Computed values

| compound | symmetry | case | theory | remark | result |
|---|---|---|---|---|---|
| zinc-blende gallium arsenide | F4̄3m | pair made of Sn replacing Ga and O replacing As (Sn_Ga–O_As), charge +1, spin 1/2, about C3v symmetry, nucleus: As with 4 Ga at 2.44 to 2.46 Å, 4.81 Å from the atom with the most spin, mean of 3 alike | r2SCAN on HSE06 geometries | this charge is never the stable one | Voronoi spin population of the atom 0.001 electrons |
| cubic indium oxide | - | pair made of an In monovacancy and Ga replacing In (V_In–Ga_In), on In bonded to 6 O at 2.19 Å on average and In bonded to 6 O at 2.19 Å on average, magnetization 0 μB per cell at charge -1 and 1 μB per cell at charge -2, not the lowest-energy form at charge -1 | DD-r2SCAN | a lower electronic state was found; one charge is never the lowest (negative U); one vibration describes it poorly; from an extrapolated curve; such barriers missed their lab check, and real ones can be far lower | activation barrier for capture of an electron at charge -1, Marcus model 0.44 eV |
| reactant complex of the gas-phase insertion Ru(CH3)Cp(CO)2 + SiCl2 → Ru(SiCl2CH3)Cp(CO)2 | - | total electron spin 0 | r2SCAN-D4//ωB97X-D3(BJ) | not checked against measurements | ΔH(298 K) relative to separated reactants -30.4 kJ/mol |
| gallium nitride | P6₃mc | recoil event initiated on the gallium sublattice, wurtzite, PKA bonded to 4 N, 192-atom supercell at 0 K, launched toward a bonded neighbor about 3° off that bond axis, 3° from the direction to a bonded neighbor, 108° from the c axis, impact parameter 0.1 Å with the N atom 1.9 Å ahead | r2SCAN molecular dynamics | - | maximum PKA displacement at a recoil energy of 29.7 eV 3.99 Å |
| aqueous HF + H₃O⁺ attack breaking the Si-O bond of Si(CH₂OH)(OH)₂-OSiH₃ (cluster model of a low-k dielectric film or a silane monolayer) | - | explicit solvation by 3 extra waters, 1 molar etchant in preassociated form, associative channel | ωB97M-V/SMD//B3LYP-D4 | this method missed its lab check | electronic energy of the exit-channel complex relative to the separated-reactant asymptote -67.0 kJ/mol |
| third transition state in the aqueous cleavage of the Si-N bond of SiF2-NH in the ring SiF2NH(SiH2NH)3 (a cluster model of silicon nitride) by water | - | 3 further explicit waters, in pure water, associative path; at this point: H transfer | ωB97M-V/SMD//B3LYP-D4 | - | Si(central)–N(leaving) Wiberg index 0.62; partial charge on the central Si from IAO population analysis 1.87 e; leaving-nitrogen IAO charge -1.11 e |
| Pt(111)/wz-Al₀.₆₇Sc₀.₃₃N(0001)/Pt(111) heterostructure under short-circuit conditions | - | 8 cation planes thick, ordered alloy with zigzag chains of the rarer cation, fcc Pt strained to fit the film, abrupt single-domain model, polarized from bottom to top, with one added N atom in the layer of cation plane 5 from the bottom, one per 55 Å², neutral cell | PBEsol with a finer k-mesh on r2SCAN+rVV10 geometries | not checked against measurements | raw formation energy of an added N atom with respect to N₂ at 0 K 2.94 eV |
| erbium-doped ZrO₂ in the polar Pca2_1 phase, Er on 6.25% of cation sites with compensating V_O on 1.56% of O sites | - | in-plane lattice fixed to the polar phase's (001) plane at +2% biaxial strain, most stable orientation of this phase, one Zr₃₀Er₂O₆₃ special quasirandom structure | DFT (PBEsol) | not checked against measurements | min(apc, bpc, cpc) 5.004 Å; pseudocubic lattice parameter bpc, with apc ≤ bpc ≤ cpc 5.166 Å; long-axis lattice parameter of the pseudocubic cell 5.370 Å |